Computed values

r²SCAN+rVV10 gives Ba3Ce2ThAs6 (space group C2/m) a nearest neighbours (Ce–As) of 2.96 Å, a nearest neighbours (Th–As) of 3.00 Å and a nearest neighbours (Ba–As) of 3.31 Å. DFT-r2SCAN gives SrLaIr4 (space group F-43m) a nearest neighbours (Ir–Ir) of 2.72 Å, a nearest neighbours (La–Ir) of 3.19 Å and a nearest neighbours (Sr–Ir) of 3.19 Å. r²SCAN+rVV10 predicts that K3La2ThS6 (space group C2/m) has a nearest neighbours (Th–S) of 2.81 Å, a nearest neighbours (La–S) of 2.89 Å and a nearest neighbours (K–S) of 3.17 Å. r²SCAN+rVV10 gives NaCl5 (space group Cm) a nearest neighbours (Cl–Cl) of 2.01 Å and a nearest neighbours (Na–Cl) of 2.68 Å. r²SCAN+rVV10 predicts that NiCo2Se6 (space group C2/m) has a nearest neighbours (Co–Se) of 2.35 Å and a nearest neighbours (Ni–Se) of 2.36 Å. r²SCAN+U+rVV10 predicts that CuMnBr6 (space group C2/m) has a nearest neighbours (Cu–Br) of 2.45 Å and a nearest neighbours (Mn–Br) of 2.47 Å. DFT-r2SCAN gives Sr2Al3Si (space group Pmm2) a nearest neighbours (Al–Si) of 2.48 Å, a nearest neighbours (Al–Al) of 2.54 Å, a nearest neighbours (Sr–Al) of 3.45 Å and a nearest neighbours (Sr–Si) of 3.47 Å. DFT-r2SCAN gives Ca3Ag3In (space group C2/m) a nearest neighbours (Ag–In) of 2.74 Å, a nearest neighbours (Ag–Ag) of 2.76 Å and a nearest neighbours (Ca–Ag) of 3.20 Å.